First-principles data

RbHgI3 (P2_1/c) by DFT-HSE06 → calculated minimum direct band gap 3.08 eV
Heusler Co2HfGa(111) slab by DFT-r2SCAN → surface energy 2.56 J m-2